DFT results

Calculations on an adsorbed layer of chlorine atoms on the N termination of epsilon-TaN(10-11) (slab area 1.12 × 10⁻¹⁴ cm² per cell) with optB88-vdW//rev-vdW-DF2 (remark: not checked against measurements; the surface itself rearranges; lies above a mixture of thinner and denser layers in rev-vdW-DF2) yield a mean formation energy per adsorbate (11.6 per nm², against Cl2(g)) of -1.97 eV.
With r²SCAN ΔSCF on HSE06 geometries, we obtain for the mean line of the regular O atoms inside the amorphous SiO2 in a stack of layer of (100)-oriented o-HfO2 with an amorphous SiO2 underlayer (remark: one small model of the interface; includes this model's interface dipole) a core-level O 1s binding-energy shift (relative to the mean line inside the orthorhombic HfO2) of 1.85 eV.